Computed values

an O vacancy with added H near the interface of amorphous Al2O3 on monolayer MoS2, 1.5 Å into the amorphous Al2O3 from interface 1
functional: HISS
remark: one site in one model; includes a wider rearrangement of the stack; a lower structure may be missing; the passivant doesn't stay bonded at the defect; an unsure charge correction; its depth differs with its charge; not checked against measurements
passivation energy with atoms taken from or released to H2 molecules, EF at mid-gap of 1L MoS2 (negative exothermic): -1.02 eV

N on Si's site with added H near the interface of SiO2 on Si0.75Ge0.25(001) strained to Si, 2.4 Å deep in Si0.75Ge0.25, measured from interface 1
functional: HSE06
remark: one site in one model; includes a wider rearrangement of the stack; not checked against measurements
passivation energy referenced to molecular H2 (negative = exothermic, EF at mid-gap of Si0.75Ge0.25): -0.18 eV